Relaxed structures from a DFT study of La on Ca's site in CaF2 (Fm-3m)

They can include metastable forms and reference structures, such as a clean host or a free molecule. Learned potentials proposed many of the starting structures, and made any amorphous part.

A periodic cell (Ca39F80La, charge -2, net moment 1 μB), relaxed in HSE06:
120
Lattice="-5.4386 8.1578 8.1578 -8.1578 8.1578 -5.4386 -8.1578 -5.4386 8.1578" pbc="T T T"
F -6.817 6.814 -4.054
Ca -8.14 5.439 -2.724
F -9.511 6.782 -1.364
F -6.783 6.772 -1.351
F -9.491 9.456 -1.408
F -6.799 4.065 -1.338
F -4.08 4.079 -1.306
Ca -2.719 2.731 -0.008
Ca -10.876 5.427 0.005
Ca -5.433 5.421 0.009
Ca -8.131 8.15 -0.009
La -10.753 11.063 0.128
F -4.072 1.356 1.339
F -6.785 1.35 1.354
F -1.359 1.358 1.354
F -12.233 4.136 1.359
F -9.507 4.052 1.364
F -6.804 4.064 1.364
F -4.077 4.079 1.355
F -9.52 6.708 1.365
F -12.24 6.81 1.357
F -6.799 6.776 1.363
F -9.501 9.278 1.376
F -12.295 9.466 1.389
F -12.537 12.269 1.443
Ca -2.718 -0.008 2.715
Ca -10.856 2.724 2.737
Ca -5.455 2.703 2.706
Ca -13.593 5.44 2.693
Ca -8.163 5.43 2.723
Ca -10.889 8.161 2.75
Ca -13.616 10.861 2.765
F -4.126 1.288 4.026
F -14.937 4.08 4.049
F -4.21 4.099 3.969
F -14.95 6.8 4.048
F -6.781 -1.354 4.073
F -4.068 -1.377 4.08
F -12.226 1.377 4.1
F -9.502 1.379 4.095
F -6.811 1.367 4.086
F -12.237 4.09 4.079
F -9.527 4.094 4.097
F -6.837 4.078 4.084
F -12.251 6.786 4.087
F -9.533 6.784 4.09
F -6.827 6.798 4.072
F -14.987 9.506 4.081
F -12.276 9.487 4.119
F -9.518 9.481 4.113
F -14.973 12.244 4.087
F -12.272 12.239 4.131
F -14.96 14.952 4.075
Ca -10.875 0.002 5.424
Ca -5.445 0 5.431
Ca -13.587 2.69 5.413
Ca -8.165 2.731 5.448
Ca -16.271 5.421 5.417
Ca -10.896 5.439 5.445
Ca -5.41 5.482 5.43
Ca -8.158 8.17 5.429
Ca -16.31 10.884 5.44
Ca -10.872 10.887 5.403
Ca -13.617 8.153 5.461
F -17.599 6.822 6.502
F -17.642 9.611 6.713
F -6.798 -4.048 6.782
F -9.514 -1.357 6.755
F -6.803 -1.349 6.783
F -12.237 1.356 6.807
F -9.525 1.372 6.799
F -6.818 1.36 6.798
F -14.927 4.036 6.756
F -12.25 4.073 6.792
F -9.571 4.086 6.805
F -6.917 4.081 6.804
F -14.914 6.792 6.759
F -12.227 6.796 6.801
F -9.527 6.799 6.797
F -6.832 6.808 6.796
F -14.935 9.531 6.783
F -12.224 9.507 6.808
F -9.513 9.515 6.8
F -14.949 12.239 6.8
F -17.669 12.253 6.799
Ca -8.177 -0.003 8.144
Ca -8.166 5.44 8.149
Ca -8.163 -5.429 8.165
Ca -10.895 2.72 8.158
Ca -13.636 5.445 8.157
Ca -16.439 8.094 8.214
Ca -10.871 8.156 8.153
Ca -19.027 10.79 8.167
Ca -13.61 10.851 8.153
F -18.903 8.018 8.291
F -9.517 -1.36 9.405
F -12.252 1.37 9.504
F -9.535 1.368 9.488
F -14.929 4.046 9.508
F -12.23 4.084 9.511
F -9.521 4.082 9.513
F -14.788 6.819 9.526
F -12.161 6.795 9.515
F -9.494 6.798 9.516
F -14.927 9.525 9.525
F -20.482 9.617 9.553
F -17.611 9.692 9.58
Ca -16.392 5.509 10.801
Ca -18.983 8.094 10.755
Ca -10.893 0.042 10.918
Ca -13.62 2.749 10.869
Ca -10.87 5.432 10.882
Ca -13.601 8.158 10.873
F -12.301 1.434 12.183
F -12.223 4.096 12.227
F -14.929 6.809 12.237
F -14.938 4.062 12.256
F -17.656 6.821 12.395
Ca -13.6 5.434 13.571
F -14.957 4.086 14.96

A periodic cell (Ca39F80La, net moment 1 μB), relaxed in HSE06:
120
Lattice="-5.4386 8.1578 8.1578 -8.1578 8.1578 -5.4386 -8.1578 -5.4386 8.1578" pbc="T T T"
F -6.796 4.076 -1.355
F -4.08 4.081 -1.36
F -9.52 9.518 -1.359
F -9.519 6.799 -1.331
F -6.796 6.8 -1.335
Ca -8.154 2.718 0
Ca -2.743 2.735 -0.001
Ca -10.859 5.441 0.002
Ca -5.447 5.44 0
Ca -8.156 8.15 0.004
Ca -10.871 10.873 -0.001
F -12.203 12.197 1.328
F -6.795 1.36 1.36
F -4.087 1.364 1.365
F -1.395 1.355 1.391
F -12.225 4.083 1.355
F -9.512 4.077 1.361
F -6.798 4.078 1.359
F -4.084 4.079 1.355
F -12.239 6.797 1.361
F -9.519 6.799 1.37
F -6.799 6.796 1.359
F -12.242 9.511 1.361
F -9.518 9.516 1.354
Ca -8.156 0.004 2.714
Ca -10.87 2.713 2.719
Ca -5.45 2.726 2.72
Ca -8.155 5.436 2.719
Ca -13.571 5.45 2.722
Ca -10.894 8.164 2.707
Ca -13.596 10.912 2.717
La -13.596 16.171 2.719
Ca -2.786 0.012 2.783
F -6.802 -1.357 4.077
F -4.098 -1.361 4.099
F -12.205 1.361 4.08
F -9.509 1.352 4.075
F -6.8 1.355 4.077
F -4.102 1.37 4.099
F -14.922 4.073 4.113
F -12.228 4.082 4.086
F -9.516 4.078 4.081
F -6.799 4.074 4.073
F -4.079 4.076 4.069
F -14.957 6.781 4.08
F -12.239 6.797 4.079
F -9.537 6.797 4.066
F -6.801 6.798 4.052
F -14.955 9.5 4.075
F -12.244 9.51 4.079
F -9.538 9.529 4.056
F -14.983 12.193 4.108
F -12.204 12.197 4.109
F -14.822 1.38 4.209
F -15.09 14.974 4.211
Ca -10.875 -0.004 5.431
Ca -8.166 2.705 5.431
Ca -10.87 5.441 5.446
Ca -13.596 8.159 5.436
Ca -8.221 8.17 5.371
Ca -16.305 10.861 5.434
Ca -10.88 10.872 5.444
Ca -13.595 13.565 5.416
Ca -5.455 0.003 5.454
Ca -13.53 2.733 5.504
Ca -5.439 5.406 5.459
Ca -16.315 5.455 5.462
F -6.932 6.817 6.666
F -6.763 -4.085 6.764
F -9.518 -1.375 6.795
F -6.801 -1.379 6.8
F -9.516 1.346 6.798
F -6.803 1.343 6.802
F -12.218 1.356 6.81
F -6.828 4.033 6.764
F -14.949 4.085 6.806
F -12.216 4.09 6.823
F -9.518 4.069 6.798
F -17.675 6.801 6.799
F -14.961 6.8 6.801
F -12.252 6.797 6.797
F -9.547 6.798 6.798
F -17.661 9.51 6.784
F -14.951 9.514 6.8
F -12.237 9.514 6.799
F -9.522 9.517 6.795
F -17.65 12.249 6.776
F -14.948 12.23 6.803
Ca -18.969 10.892 8.093
Ca -8.156 -0.008 8.158
Ca -10.862 2.714 8.17
Ca -13.597 5.443 8.167
Ca -8.133 5.404 8.155
Ca -10.883 8.15 8.157
Ca -16.311 8.16 8.166
F -20.261 9.537 9.384
F -9.52 -1.374 9.517
F -9.516 1.346 9.517
F -12.236 1.357 9.507
F -14.956 4.08 9.517
F -12.236 4.077 9.521
F -9.518 4.07 9.515
F -17.669 6.797 9.516
F -14.957 6.8 9.518
F -12.249 6.798 9.518
F -9.548 6.798 9.519
F -17.642 9.521 9.515
F -14.941 9.518 9.516
Ca -10.886 -0.004 10.874
Ca -13.597 2.71 10.873
Ca -16.317 5.444 10.865
Ca -10.878 5.441 10.864
Ca -19.054 8.128 10.877
F -12.234 1.361 12.206
F -14.962 4.084 12.227
F -12.23 4.083 12.229
F -17.666 6.795 12.236
F -14.952 6.798 12.231
Ca -13.596 5.452 13.57
F -14.989 4.074 14.92

A periodic cell (Ca39F80La, charge +1), relaxed in HSE06:
120
Lattice="-5.4386 8.1578 8.1578 -8.1578 8.1578 -5.4386 -8.1578 -5.4386 8.1578" pbc="T T T"
F -6.782 6.782 -4.062
F -6.798 4.067 -1.351
F -4.091 4.087 -1.363
F -9.521 6.793 -1.373
F -6.798 6.794 -1.368
F -9.521 9.519 -1.373
Ca -2.772 2.767 -0.003
Ca -10.873 5.437 0.002
Ca -5.45 5.44 0.011
Ca -8.156 8.157 -0.001
Ca -10.876 10.873 0
F -9.518 6.799 1.348
F -9.514 9.518 1.347
F -6.793 1.352 1.354
F -4.07 1.355 1.358
F -1.376 1.371 1.373
F -12.248 4.083 1.358
F -9.527 4.076 1.36
F -6.805 4.074 1.359
F -4.09 4.082 1.359
F -12.232 6.81 1.356
F -6.802 6.797 1.36
F -12.239 9.526 1.355
F -12.232 12.247 1.355
Ca -10.878 2.72 2.722
Ca -5.451 2.708 2.711
Ca -8.168 5.431 2.708
Ca -13.545 5.492 2.721
Ca -10.876 8.17 2.703
Ca -13.596 10.874 2.716
Ca -2.772 -0.005 2.769
F -6.798 -1.353 4.069
F -4.091 -1.365 4.089
F -12.248 1.356 4.085
F -9.527 1.358 4.078
F -6.805 1.357 4.077
F -4.09 1.357 4.084
F -14.942 4.093 4.095
F -12.25 4.082 4.084
F -9.524 4.079 4.081
F -6.805 4.065 4.068
F -4.077 4.063 4.065
F -14.952 6.789 4.084
F -12.226 6.81 4.078
F -9.527 6.796 4.063
F -6.801 6.79 4.084
F -14.951 9.513 4.076
F -12.234 9.525 4.075
F -9.521 9.518 4.063
F -14.955 12.241 4.079
F -12.232 12.247 4.08
F -14.971 14.935 4.092
Ca -10.873 0 5.439
Ca -5.45 0.009 5.442
Ca -8.168 2.706 5.433
Ca -10.876 5.435 5.438
Ca -5.44 5.381 5.383
Ca -13.585 8.165 5.442
Ca -8.208 8.152 5.381
Ca -16.303 10.862 5.433
Ca -10.88 10.871 5.437
Ca -13.545 2.719 5.494
Ca -16.312 5.49 5.492
Ca -13.596 13.541 5.49
F -6.782 -4.064 6.784
F -9.521 -1.376 6.796
F -6.798 -1.37 6.796
F -9.518 1.346 6.801
F -12.232 1.353 6.813
F -6.802 1.357 6.799
F -14.952 4.081 6.791
F -12.226 4.075 6.812
F -9.527 4.061 6.798
F -6.801 4.082 6.792
F -17.676 6.808 6.81
F -14.948 6.806 6.808
F -12.229 6.792 6.795
F -9.503 6.789 6.792
F -6.811 6.778 6.78
F -17.662 9.514 6.791
F -14.948 9.514 6.799
F -12.226 9.513 6.798
F -9.504 9.515 6.79
F -17.661 12.236 6.787
F -14.955 12.224 6.807
Ca -18.98 10.876 8.106
Ca -8.157 -0.003 8.159
Ca -10.876 2.701 8.172
Ca -13.585 5.44 8.168
Ca -8.208 5.379 8.155
Ca -16.301 8.163 8.165
Ca -10.875 8.151 8.153
La -5.438 8.154 8.157
Ca -13.596 10.864 8.167
F -9.521 -1.376 9.521
F -9.514 1.345 9.52
F -12.239 1.353 9.528
F -14.951 4.074 9.516
F -12.235 4.072 9.528
F -9.521 4.061 9.52
F -17.662 6.789 9.516
F -14.948 6.797 9.517
F -12.226 6.795 9.515
F -9.504 6.788 9.517
F -20.377 9.5 9.502
F -17.683 9.516 9.518
F -14.96 9.519 9.521
Ca -10.876 -0.002 10.875
Ca -13.596 2.714 10.876
Ca -16.303 5.431 10.864
Ca -10.88 5.434 10.873
Ca -18.98 8.104 10.878
Ca -13.596 8.165 10.866
F -12.232 1.352 12.249
F -14.955 4.077 12.243
F -12.232 4.078 12.249
F -17.661 6.784 12.238
F -14.955 6.804 12.227
Ca -13.596 5.488 13.543
F -14.97 4.089 14.937

A periodic cell (Ca39F80La, net moment 1 μB), relaxed in HSE06:
120
Lattice="-5.4386 8.1578 8.1578 -8.1578 8.1578 -5.4386 -8.1578 -5.4386 8.1578" pbc="T T T"
F -6.805 6.805 -4.078
F -6.797 4.079 -1.362
F -4.08 4.08 -1.387
F -9.512 6.803 -1.366
F -6.788 6.788 -1.362
F -9.503 9.497 -1.361
Ca -0.015 0.01 0.001
Ca -2.724 2.727 -0.014
Ca -10.878 5.441 -0.003
Ca -5.428 5.43 -0.009
Ca -8.124 8.117 -0.003
La -10.832 10.997 0.044
F -6.802 1.355 1.343
F -6.801 4.078 1.349
F -4.077 4.079 1.338
F -4.08 1.357 1.356
F -1.36 1.359 1.367
F -12.229 4.129 1.357
F -9.505 4.088 1.362
F -12.236 6.823 1.357
F -9.513 6.784 1.364
F -6.788 6.788 1.359
F -9.501 9.443 1.377
F -12.241 9.505 1.375
F -12.426 12.17 1.445
Ca -2.725 -0.024 2.694
Ca -5.479 2.712 2.674
Ca -10.843 2.761 2.746
Ca -13.583 5.437 2.7
Ca -8.151 5.439 2.724
Ca -10.882 8.122 2.754
Ca -13.667 10.856 2.78
F -4.15 4.073 3.998
F -6.801 -1.362 4.073
F -4.08 -1.35 4.075
F -12.24 1.368 4.098
F -9.511 1.367 4.077
F -6.799 1.357 4.07
F -4.089 1.352 4.067
F -14.932 4.067 4.054
F -12.227 4.09 4.087
F -9.503 4.1 4.098
F -6.801 4.077 4.079
F -14.942 6.798 4.056
F -12.24 6.794 4.088
F -9.521 6.797 4.088
F -6.808 6.799 4.081
F -14.988 9.503 4.095
F -12.254 9.509 4.079
F -9.52 9.513 4.083
F -14.972 12.244 4.087
F -12.24 12.244 4.084
F -14.968 14.953 4.074
Ca -10.88 0.005 5.419
Ca -5.465 -0.021 5.431
Ca -13.584 2.71 5.432
Ca -8.16 2.725 5.442
Ca -16.252 5.42 5.369
Ca -5.443 5.472 5.445
Ca -8.165 8.157 5.448
Ca -16.325 10.901 5.435
Ca -10.882 10.891 5.415
Ca -13.587 13.597 5.43
Ca -10.888 5.439 5.453
Ca -13.61 8.156 5.453
F -17.587 6.731 6.611
F -17.65 9.576 6.734
F -6.794 -4.07 6.793
F -9.521 -1.361 6.77
F -6.8 -1.359 6.789
F -12.233 1.358 6.802
F -9.519 1.363 6.785
F -6.796 1.355 6.798
F -14.961 4.067 6.785
F -12.258 4.083 6.802
F -9.549 4.08 6.802
F -6.863 4.083 6.803
F -14.952 6.806 6.795
F -12.244 6.801 6.803
F -9.532 6.803 6.801
F -6.825 6.801 6.798
F -14.962 9.53 6.797
F -12.24 9.522 6.786
F -9.526 9.522 6.794
F -14.955 12.248 6.795
F -17.679 12.254 6.802
Ca -8.176 -0.004 8.142
Ca -10.889 8.16 8.149
Ca -13.606 10.879 8.145
Ca -10.889 2.724 8.152
Ca -8.179 5.439 8.151
Ca -13.623 5.45 8.158
Ca -16.383 8.217 8.153
Ca -19.024 10.831 8.17
F -18.74 7.879 8.454
F -9.516 -1.357 9.456
F -12.238 1.361 9.511
F -9.528 1.368 9.492
F -14.957 4.071 9.518
F -12.247 4.084 9.515
F -9.53 4.086 9.516
F -15.004 6.814 9.521
F -12.259 6.799 9.516
F -9.534 6.799 9.515
F -14.935 9.527 9.509
F -20.462 9.573 9.548
F -17.585 9.663 9.61
Ca -19.04 8.215 10.811
Ca -10.87 0.035 10.871
Ca -13.59 2.72 10.877
Ca -16.278 5.419 10.916
Ca -10.889 5.433 10.879
Ca -13.614 8.159 10.864
F -12.261 1.376 12.214
F -12.23 4.074 12.238
F -17.667 6.816 12.19
F -14.942 6.792 12.237
F -14.943 4.06 12.255
Ca -13.586 5.428 13.598
F -14.962 4.081 14.962

A periodic cell (Ca39F80La, charge -1), relaxed in HSE06:
120
Lattice="-5.4386 8.1578 8.1578 -8.1578 8.1578 -5.4386 -8.1578 -5.4386 8.1578" pbc="T T T"
F -4.069 4.08 -1.356
F -9.511 9.515 -1.358
F -6.788 4.075 -1.35
F -9.524 6.808 -1.316
F -6.786 6.81 -1.324
Ca -8.151 2.731 -0.01
Ca -2.724 2.727 0.002
Ca -10.841 5.443 -0.004
Ca -5.452 5.443 -0.013
Ca -8.152 8.137 -0.002
Ca -10.853 10.861 -0.015
F -4.083 4.084 1.349
F -12.154 12.131 1.28
F -6.794 1.364 1.362
F -4.098 1.379 1.37
F -1.411 1.364 1.405
F -12.21 4.087 1.353
F -9.504 4.076 1.365
F -6.795 4.083 1.358
F -12.24 6.786 1.365
F -9.517 6.797 1.379
F -6.798 6.795 1.359
F -12.24 9.492 1.361
F -9.514 9.507 1.353
Ca -8.151 0.003 2.713
Ca -10.877 2.705 2.714
Ca -5.452 2.745 2.73
Ca -13.58 5.433 2.722
Ca -8.145 5.437 2.731
Ca -10.909 8.164 2.706
Ca -13.594 10.991 2.717
La -13.596 16.111 2.718
Ca -2.802 0.028 2.794
F -6.809 6.812 4.039
F -9.545 9.533 4.048
F -6.801 -1.356 4.078
F -4.103 -1.358 4.11
F -9.509 1.342 4.063
F -12.191 1.371 4.086
F -6.801 1.351 4.072
F -4.111 1.377 4.106
F -14.904 4.077 4.129
F -12.215 4.086 4.089
F -9.519 4.075 4.076
F -6.805 4.075 4.069
F -4.074 4.078 4.063
F -14.957 6.778 4.077
F -12.244 6.787 4.083
F -9.545 6.798 4.063
F -14.963 9.482 4.08
F -12.244 9.49 4.086
F -15.028 12.126 4.154
F -12.156 12.131 4.155
F -14.773 1.426 4.255
F -15.139 15.021 4.258
Ca -13.594 13.57 5.299
Ca -10.886 -0.006 5.42
Ca -8.181 2.691 5.417
Ca -16.312 5.443 5.443
Ca -13.599 8.161 5.429
Ca -8.23 8.186 5.356
Ca -16.316 10.844 5.447
Ca -5.457 0.004 5.467
Ca -13.514 2.748 5.516
Ca -10.858 5.445 5.457
Ca -10.868 10.86 5.462
Ca -5.438 5.41 5.575
F -6.98 6.863 6.619
F -6.744 -4.08 6.746
F -6.873 3.965 6.716
F -9.514 -1.368 6.791
F -6.8 -1.382 6.802
F -9.521 1.344 6.793
F -6.809 1.326 6.799
F -12.208 1.361 6.814
F -14.947 4.092 6.815
F -12.21 4.103 6.834
F -9.52 4.069 6.792
F -17.67 6.797 6.787
F -14.965 6.798 6.8
F -12.261 6.799 6.8
F -9.563 6.81 6.793
F -17.665 9.502 6.784
F -14.953 9.507 6.807
F -12.238 9.508 6.806
F -9.522 9.518 6.805
F -14.948 12.227 6.809
F -17.645 12.258 6.773
Ca -18.959 10.91 8.08
Ca -8.151 -0.003 8.157
Ca -10.847 2.728 8.172
Ca -13.602 5.446 8.169
Ca -8.014 5.407 8.154
Ca -10.876 8.145 8.162
Ca -16.321 8.158 8.174
F -20.213 9.582 9.336
F -9.52 -1.366 9.514
F -9.524 1.345 9.516
F -12.238 1.363 9.498
F -14.959 4.082 9.516
F -12.241 4.081 9.519
F -9.523 4.072 9.52
F -17.662 6.795 9.508
F -14.954 6.802 9.518
F -12.256 6.8 9.518
F -9.565 6.814 9.529
F -17.627 9.53 9.506
F -14.932 9.517 9.513
Ca -10.903 -0.004 10.879
Ca -13.598 2.705 10.877
Ca -10.868 5.445 10.853
Ca -16.329 5.458 10.863
Ca -19.171 8.133 10.877
F -12.229 1.375 12.189
F -14.965 4.095 12.214
F -12.229 4.094 12.216
F -17.66 6.794 12.24
F -14.946 6.798 12.23
Ca -13.595 5.441 13.58
F -15.001 4.083 14.901

A periodic cell (Ca39F80La, charge -1), relaxed in HSE06:
120
Lattice="-5.4386 8.1578 8.1578 -8.1578 8.1578 -5.4386 -8.1578 -5.4386 8.1578" pbc="T T T"
F -6.806 6.806 -4.059
F -6.798 4.069 -1.353
F -9.509 6.799 -1.367
F -6.785 6.778 -1.351
F -9.501 9.503 -1.371
F -4.079 4.078 -1.326
Ca -0.01 0.006 0.007
Ca -2.72 2.73 -0.004
Ca -10.877 5.428 -0.001
Ca -5.427 5.425 0.006
Ca -8.135 8.125 -0.003
La -10.808 11.051 0.07
F -6.799 1.347 1.343
F -4.076 1.354 1.339
F -1.358 1.356 1.367
F -12.23 4.129 1.356
F -9.506 4.068 1.362
F -6.804 4.068 1.354
F -4.073 4.078 1.355
F -9.516 6.744 1.364
F -12.237 6.822 1.355
F -6.797 6.784 1.363
F -9.527 9.371 1.353
F -12.254 9.512 1.376
F -12.45 12.188 1.444
Ca -2.721 -0.019 2.706
Ca -10.851 2.74 2.741
Ca -5.475 2.697 2.682
Ca -13.586 5.434 2.692
Ca -8.154 5.431 2.727
Ca -10.881 8.133 2.746
Ca -13.653 10.855 2.777
F -4.12 1.295 4.03
F -14.933 4.072 4.049
F -4.2 4.061 3.97
F -6.787 -1.357 4.073
F -4.07 -1.376 4.078
F -12.227 1.37 4.092
F -9.505 1.375 4.089
F -6.808 1.362 4.079
F -12.233 4.087 4.082
F -9.517 4.096 4.096
F -6.822 4.077 4.082
F -14.942 6.797 4.051
F -12.244 6.787 4.085
F -9.527 6.791 4.087
F -6.82 6.797 4.077
F -14.989 9.501 4.09
F -12.263 9.496 4.091
F -9.526 9.503 4.078
F -14.97 12.242 4.087
F -12.249 12.229 4.093
F -14.959 14.949 4.074
Ca -10.878 0.002 5.429
Ca -5.453 -0.012 5.428
Ca -13.585 2.695 5.422
Ca -8.159 2.729 5.444
Ca -16.254 5.419 5.381
Ca -10.89 5.436 5.447
Ca -5.403 5.48 5.437
Ca -8.16 8.166 5.432
Ca -16.314 10.891 5.439
Ca -10.874 10.887 5.421
Ca -13.573 13.594 5.426
Ca -13.615 8.152 5.461
F -17.594 6.745 6.587
F -17.629 9.592 6.719
F -6.795 -4.063 6.784
F -9.516 -1.36 6.773
F -6.801 -1.356 6.787
F -12.234 1.356 6.802
F -9.518 1.367 6.796
F -6.802 1.354 6.8
F -14.95 4.05 6.772
F -12.249 4.075 6.794
F -9.551 4.081 6.802
F -6.869 4.082 6.805
F -14.945 6.789 6.782
F -12.236 6.795 6.798
F -9.529 6.799 6.795
F -6.827 6.804 6.793
F -14.941 9.527 6.792
F -12.228 9.51 6.796
F -9.515 9.517 6.791
F -17.674 12.245 6.801
F -14.949 12.247 6.796
Ca -8.178 -0.005 8.147
Ca -8.167 5.44 8.146
Ca -10.875 8.154 8.148
Ca -13.612 10.86 8.147
Ca -10.889 2.718 8.158
Ca -13.616 5.447 8.156
Ca -16.429 8.153 8.214
Ca -19.034 10.796 8.16
F -18.938 8.016 8.255
F -9.512 -1.359 9.451
F -12.244 1.364 9.507
F -9.533 1.364 9.495
F -14.964 4.068 9.503
F -12.243 4.082 9.51
F -9.523 4.081 9.512
F -14.851 6.808 9.521
F -12.189 6.794 9.513
F -9.503 6.796 9.514
F -14.94 9.524 9.522
F -20.478 9.593 9.567
F -17.61 9.672 9.584
Ca -18.98 8.153 10.765
Ca -10.882 0.041 10.92
Ca -13.618 2.745 10.865
Ca -10.876 5.429 10.881
Ca -16.334 5.494 10.861
Ca -13.603 8.155 10.868
F -12.302 1.425 12.179
F -12.228 4.09 12.229
F -14.933 6.808 12.242
F -14.943 4.064 12.256
F -17.664 6.81 12.338
Ca -13.593 5.43 13.585
F -14.958 4.084 14.966
